First-principles data

Calculations on MgNb2O5 (space group Cmcm) with PBEsol+DMFT yield a largest paramagnetic-state d-shell local moment at long times of 0.070 Bohr magnetons and a maximum instantaneous local moment of a d shell of 1.449 Bohr magnetons.
With PBEsol+DMFT, we obtain for LiRuAs2O6 (space group R3) (remark: not the ground state) a largest paramagnetic-state d-shell local moment at long times of 2.386 Bohr magnetons and a maximum instantaneous local moment of a d shell of 2.689 Bohr magnetons.
With PBEsol+DMFT, we obtain for Fe3Sn2Pb (space group Amm2) a largest paramagnetic-state d-shell local moment at long times of 1.759 Bohr magnetons, a maximum instantaneous local moment of a d shell of 2.298 Bohr magnetons and a mass enhancement m*/m of 4.505.
With PBEsol+DMFT, we obtain for NiCu2 (space group P-3m1) a largest paramagnetic-state d-shell local moment at long times of 0.198 Bohr magnetons, a maximum instantaneous local moment of a d shell of 1.000 Bohr magnetons and a mass enhancement m*/m of 1.737.
Calculations on LiCo2GaO4 (space group I-42m) with PBEsol+DMFT yield a largest paramagnetic-state d-shell local moment at long times of 2.855 Bohr magnetons and a maximum instantaneous local moment of a d shell of 2.881 Bohr magnetons.
Calculations on CoFe2Cu2 (space group P2/m) with PBEsol+DMFT yield a largest paramagnetic-state d-shell local moment at long times of 2.149 Bohr magnetons and a maximum instantaneous local moment of a d shell of 2.525 Bohr magnetons.
Calculations on Al2MoVN4 (space group P3m1) with PBEsol+DMFT yield a largest paramagnetic-state d-shell local moment at long times of 0.455 Bohr magnetons, a maximum instantaneous local moment of a d shell of 1.826 Bohr magnetons and a mass enhancement m*/m of 1.462.
Calculations on CsVS3 (space group C2221) with PBEsol+DMFT yield a largest paramagnetic-state d-shell local moment at long times of 0.093 Bohr magnetons and a maximum instantaneous local moment of a d shell of 1.727 Bohr magnetons.